Simulation summary

When the band of the wag of NH2 bonded to Al (mixed with the rock of NH2 bonded to Al; the higher in wavenumber of 2 such; one mode per cell) at the reacting site after the step N-H* + HfCl4 → N-HfCl3* + HCl on AlN(10-10), with one NH2 on each top Al and one H on each top N (0.9 nm² cell) is calculated with PBEsol (remark: the product may have lower forms), the harmonic wavenumber is 655 cm-1. We ran rev-vdW-DF2 on an Al(C2H5)3 adsorbate on Al-terminated Al3Ti(110) bearing 7.1 Br atoms nm⁻² (1.4 nm² cell) (remark: this method missed its lab check on clean surfaces; the surface itself rearranges; the layer has a lower arrangement that the search missed; the search may have missed a lower arrangement of the layer; may include a further rebuilding of the surface) and found that its adsorption energy (negative if bound) is -0.72 eV. When the gas-phase protolysis Ti(CH3CH(CH3)O)4 + HI → Ti(CH3CH(CH3)O)3I + CH3CH(CH3)OH is calculated with transition-state theory with Eckart tunneling on PW6B95-D3(BJ)//ωB97X-D3(BJ) (remark: the same calculation in ωB97M-V missed its lab check on rates; overstated, as the saddle lies below the reactants; another path may be far faster), the log10 of the rate constant in cm³ molecule⁻¹ s⁻¹ (100 °C, high-pressure limit) is -10.5, the log10 of the rate constant in cm³ molecule⁻¹ s⁻¹ (200 °C, high-pressure limit) is -11.2, the log10 of the rate constant in cm³ molecule⁻¹ s⁻¹ (300 °C, high-pressure limit) is -11.7 and the log10 of the rate constant in cm³ molecule⁻¹ s⁻¹ (400 °C, high-pressure limit) is -12.0. When the elementary step AlCl3F* → AlCl2F* + Cl* at the Al/Ru-terminated (110) surface of RuAl is calculated with harmonic transition-state theory on optB88-vdW//rev-vdW-DF2 (remark: the same calculation in rev-vdW-DF2 missed its lab check on barriers), the log10 of the forward rate constant in s⁻¹ (200 °C) is 9.6, the log10 of the forward rate constant in s⁻¹ (300 °C) is 10.1, the log10 of the forward rate constant in s⁻¹ (400 °C) is 10.5 and the log10 of the backward rate constant in s⁻¹ (300 °C, per site at unit coverages) is 7.3. We ran LAK on r2SCAN geometries on an O atom (bonded to 1 In, 1 Ga and 1 Zn; 2.97 Å from the defect) at an O vacancy holding two H (charge 0; as two H on metals; the missing O was bonded to 1 In, 1 Ga and 1 Zn; nearest metals Ga at 1.7 Å, Zn at 2.0 Å, In at 2.6 Å, Zn at 3.0 Å and In at 3.6 Å) in low-density a-InGaZnO4 model with ρ = 5.24 g·cm⁻³ (remark: such values missed their lab check; a learned potential made the glass; includes a lasting rearrangement of the glass) and found that its quadrupole coupling C_Q of ¹⁷O is 4.33 MHz. When HCN adsorbed on the Si-terminated TaSi2(10-12) surface precovered with 7.9 Si atoms/nm² (1.53 nm² cell) is calculated with rev-vdW-DF2 (remark: this method missed its lab check on clean surfaces), the adsorption energy (negative if bound) is -1.53 eV and the change in adsorption energy from the clean surface (positive if weaker) is 0.55 eV. When interstitial hydrogen paired with off-centre substitutional oxygen on the nickel site in cubic AlNi [Pm-3m] (CsCl type structure, 108-site supercell, 4.10 Å apart, sharing no host neighbours, H beside 2 Ni, O beside 4 Al and 1 Ni) is calculated with RPBE on rescaled r2SCAN geometries (remark: not checked against measurements; the lone H has another site of nearly the same energy; may include binding to the vacancy beside O), the binding energy (positive if they attract) is 0.026 eV. When γ-InSe (R3m) with As on 2% of the Se sites (3.4×10²⁰ cm⁻³) (bulk layered crystal, periodic array of neutral dopants, site beside 3 In (in its layer's lower half, along z), at the undoped r2SCAN+rVV10 lattice, site symmetry 3m, no spin-orbit coupling) is calculated with TASK on r2SCAN+rVV10 geometries (remark: not checked against measurements; another form is close in energy, and other methods may prefer it), the number of free holes per dopant is 1. When N_{B} in c-BN (charge -1, spin 1/2, about Cs symmetry, nucleus: N with 2 N at 1.43 Å, part of the defect, 1.9 Å from the atom with the most spin) is calculated with HSE06, the isotropic ¹⁴N hyperfine coupling a is 294 MHz, the axial ¹⁴N hyperfine coupling b (A∥ = a + 2b) is 18.6 MHz, the quadrupole coupling eQVzz/h of ¹⁴N is -8.73 MHz, the field-gradient asymmetry η is 0.51, the net spin on the atom (in its Voronoi cell) is 0.405 electrons and the net s spin on the atom (in its PAW sphere) is 0.093 electrons. When the reaction Rh(CH2CHCH2)* → Rh* + CH2CHCH2* on Si-terminated MnP-type RhSi(011) (axes b < a < c) precovered with 15.2 Si per nm² (1.58 nm² cell) is calculated with harmonic transition-state theory on optB88-vdW//rev-vdW-DF2 (remark: the same calculation in rev-vdW-DF2 missed its lab check on clean surfaces' barriers; the saddle has no imaginary mode on a rigid slab; the surface itself rearranges), the log10 of the forward rate constant in s⁻¹ (200 °C) is 8.9, the log10 of the forward rate constant in s⁻¹ (300 °C) is 9.6, the log10 of the forward rate constant in s⁻¹ (400 °C) is 10.2 and the log10 of the backward rate constant in s⁻¹ (300 °C, per site at unit coverages) is 9.9. We ran rev-vdW-DF2 on an ordered monolayer of the carboxylic acid C11H5F17O2 (R-COOH → RCOO* + ½ H2, R = 1H,1H,2H,2H-perfluorodecyl) on Co(0001) (clean surface) (3.81 molecules per nm², 2 per cell) (remark: not checked against measurements; uncertain by about 0.2 μB) and found that its change in the ferromagnetic slab's spin moment on coating is -0.1 μB per molecule. We ran r²SCAN on an added rhodium atom in densified amorphous SiO2 (mean over cells' lowest sites) (remark: not checked against measurements; the glass is a bond-switching model; inside a band) and found that its transition level above valence band (+3/+2) is -0.75 eV. When the V_{Ni}–W_{Ni} pair in Ni (in the lowest form on its migration path) is calculated with PBEsol, the local moment on the solute is -0.2 μB and the change in the total moment from the defect is -5.7 μB. When the ligand transfer F* + SiI4 → I* + SiFI3, which hands I to a top La atom (originally bonded to 9 F) on (0001) facet of LaF3 (1.33 nm² cell) is calculated with ωB97M-V//r2SCAN+rVV10 (remark: not checked against measurements; other bonds change too), the reaction energy (from the separated reactants to the separated products) is -0.80 eV, the reaction energy (from the separated reactants to the adsorbed products, before desorption) is -1.71 eV and the desorption energy of the gaseous product is 0.91 eV. We ran HSE06 on r2SCAN geometries on an O atom (bonded to 3 In and 1 Zn; 2.65 Å from the defect) at an O vacancy (charge 0; the missing O was bonded to 2 In and 2 Zn; nearest metals Zn at 1.4 Å, In at 1.8 Å, Zn at 1.9 Å, In at 2.5 Å and In at 3.5 Å) in amorphous In-Ga-Zn-O (In:Ga:Zn = 2:1:3) (remark: such values missed their lab check; a learned potential made the glass) and found that its quadrupole coupling C_Q of ¹⁷O is 1.09 MHz. When the gas-phase formation of NiClI and HCl from NiCl2 and HI by protonolysis is calculated with PBE0-D3(BJ)//ωB97X-D3(BJ) (remark: the same calculation in ωB97M-V missed its lab check on transition metals' reaction enthalpies), the reaction enthalpy at 298 K is -21.4 kJ/mol. We ran rev-vdW-DF2 on a single H adatom on monolayer 1T-SnS2 (remark: the same calculation in r2SCAN+rVV10 missed its lab check on barriers) and found that its hopping diffusion barrier in the easiest direction is 0.418 eV. We ran ωB97X-D3(BJ) on the transition state of the gas-phase ligand exchange SnH3(CH3) + BH3 → SnH4 + BH2CH3 (singlet path) and found that its B-C distance (forming bond) is 2.02 Å and its B-C Mayer bond order (forming bond) is 0.45. When the 1st TS of Al-N scission in AlN wet etching (etchant H3PO4, water solvent, cluster model Al(NH2)2(NH3)-NHAl(NH2)2(NH3)) (3 further explicit waters, etchant at 1 mol/L, a path on which the metal first binds the new group; at this point: Al-O forms) is calculated with ωB97M-V/SMD//B3LYP-D4, the Al-N Wiberg bond order (bond to the leaving group) is 0.48, the intrinsic atomic orbital charge on the central Al is 1.44 e, the intrinsic atomic orbital charge on the leaving N is -1.01 e and the Al-O Wiberg bond order (forming bond) is 0.08. We ran r²SCAN on Se_{C} in cubic diamond (C) (net spin 0 μB at charge 0 and 1 μB at charge -1, in a metastable form at charge 0) (remark: one charge would lose its carrier to a band; such energies were too low in their lab check) and found that its vertical photoionization energy (electron release from charge -1) is 0.07 eV and its vertical emission energy if radiative (hole capture at charge -1) is 4.29 eV. We ran r²SCAN on Mn on the Si site at the Σ11 (113)[1-10] symmetric tilt grain boundary in fluorite NiSi2 (one solute atom per 0.72 nm²) (remark: not checked against measurements) and found that its segregation energy from a substitutional site in bulk NiSi2 (negative if bound) (most stable site) is -0.43 eV. When the third intermediate of the wet etch of SiO2 by aqueous H3PO4, for cleavage of the Si-O bond of the cluster SiF3-OSiH3 (1 further explicit water, etchant at 1 mol/L, associative path; at this point: adduct) is calculated with ωB97M-V/SMD//B3LYP-D4, the Si-O Wiberg bond order (bond to the leaving group) is 0.41, the intrinsic atomic orbital charge on the central Si is 1.98 e and the intrinsic atomic orbital charge on the leaving O is -0.83 e. We ran G0W0@ωB97X-D3(BJ)//ωB97X-D3(BJ) on gaseous MoI4 (name: molybdenum tetraiodide) (remark: not checked against measurements) and found that its binding energy of occupied level 1 (counted from the highest, with levels of like energy grouped) is 8.2 eV, its binding energy of occupied level 2 (counted from the highest, with levels of like energy grouped) is 9.5 eV, its binding energy of occupied level 3 (counted from the highest, with levels of like energy grouped) is 9.7 eV, its binding energy of occupied level 4 (counted from the highest, with levels of like energy grouped) is 10.7 eV, its binding energy of occupied level 5 (counted from the highest, with levels of like energy grouped) is 11.0 eV and its binding energy of occupied level 6 (counted from the highest, with levels of like energy grouped) is 11.4 eV. When an O atom (bonded to 3 In and 1 Ga; 3.10 Å from the defect) at interstitial H (charge -1; as a hydroxyl; nearest metals Ga at 2.3 Å, In at 2.7 Å, In at 2.8 Å, In at 2.9 Å and In at 3.1 Å) in amorphous InGaO_x (In/Ga = 3/1) is calculated with HSE06 on r2SCAN geometries (remark: such values missed their lab check; a learned potential made the glass; metals trap two of the electrons, and in HSE06 such forms are almost never as stable as charge +1; includes a lasting rearrangement of the glass; the sign means little, as η is near 1), the quadrupole coupling C_Q of ¹⁷O is 2.73 MHz. When a Ga atom (bonded to 4 O; 3.92 Å from the defect) at an O vacancy (charge 0; the missing O was bonded to 3 Ga; nearest metals Ga at 1.6 Å, Ga at 1.7 Å, Ga at 2.3 Å, Ga at 2.9 Å and Ga at 3.1 Å) in amorphous InGaO_x (In/Ga = 1/2) is calculated with LAK on r2SCAN geometries (remark: such values missed their lab check; a learned potential made the glass), the quadrupole coupling C_Q of ⁷¹Ga is -31.3 MHz. When Fe on Y's site in cubic Y2O3 [Ia-3] (charge +1, spin 2, on the Y site with 6 O at a mean 2.28 Å, about Ci symmetry, nucleus: Y with 6 O at 2.25 to 2.43 Å, 3.48 Å from the atom with the most spin, mean of 2 alike) is calculated with HSE06 (remark: hardly checked against measurements for such a metal; the isotropic part lacks core polarization), the principal ⁸⁹Y hyperfine value (smallest in size) is -0.73 MHz, the principal ⁸⁹Y hyperfine value (middle in size) is -0.86 MHz and the principal ⁸⁹Y hyperfine value (largest in size) is -1.27 MHz. When the 8-formula-unit SrZrO3 perovskite supercell with 1 Sc substituted for Zr and 1 F for O (lowest arrangement found, stress-free, space group P1, pseudocubic axes a ≤ b ≤ c) is calculated with LDA (remark: not checked against measurements), the lattice constant a is 4.049 Å, the lattice constant b is 4.052 Å, the lattice constant c is 4.053 Å, the volume per formula unit is 66.49 Å³, the mean bond angle at the anions that join octahedra is 154.1 degrees and the largest deviation of a cell angle from 90° is 0.6 degrees. When *N2H4 → *NH2NH + *H on CH2CHCH2*-precovered Rh(211), 2.8 CH2CHCH2* nm⁻² (1.07 nm² cell) is calculated with harmonic transition-state theory on RPBE//rev-vdW-DF2, the log10 of the forward rate constant in s⁻¹ (200 °C) is 6.8, the log10 of the forward rate constant in s⁻¹ (300 °C) is 7.9 and the log10 of the forward rate constant in s⁻¹ (400 °C) is 8.7. When an O atom (bonded to 1 Ga and 2 Zn; 2.84 Å from the defect) at an O vacancy (charge +2; the missing O was bonded to 4 Zn; nearest metals Zn at 2.2 Å, Zn at 2.6 Å, Zn at 2.8 Å, Ga at 3.1 Å and Zn at 3.3 Å) in amorphous Ga-Zn oxide (Ga:Zn = 1:2) is calculated with r²SCAN (remark: not checked against measurements; a learned potential made the glass; includes a lasting rearrangement of the glass; without the cell's charged background, about 0.2 eV higher per unit of positive charge; with the core hole its sign may differ), the initial-state O 1s binding-energy shift (relative to its element's mean in the defect-free film) is 0.02 eV and the initial-state O 1s binding-energy shift (relative to the same atom without the defect) is 0.34 eV. When a 4-atom Pd cluster on β-Si3N4(10-10) with 4.5 NH2 and 4.5 NH per nm² (lowest form found, unreacted with the surface) is calculated with r2SCAN+rVV10 (remark: this method missed its lab check; this method wrongly makes the bulk metal magnetic), the energy per atom relative to the bulk metal is 1.75 eV. When diffusion of the interstitial C along the (112)[1-10] symmetric tilt grain boundary in θ-CuAl2 is calculated with r²SCAN (remark: not checked against measurements; some host atoms leave their sites in the lowest form), the migration barrier (along [1-10]) is 1.54 eV, the migration barrier (along [11-1]) is 1.54 eV, the migration barrier in the easiest direction minus the bulk's is 0.69 eV and the migration barrier in the easiest direction minus the bulk's, plus the segregation energy is 0.40 eV. We ran r2SCAN+rVV10 on Ca-Si co-doped h-BN-like AlN (16.7% Ca, 16.7% Si of cation sites), constrained to be planar (clamped to the wurtzite phase's (0001) plane at -2% biaxial strain, one quasi-random Al32Ca8Si8N48 cell) and found that its effective coordination number of Al is 3.5, its mean bond length of Al is 1.832 Å, its effective coordination number of Ca is 4.4, its mean bond length of Ca is 2.255 Å, its effective coordination number of Si is 3.6 and its mean bond length of Si is 1.726 Å.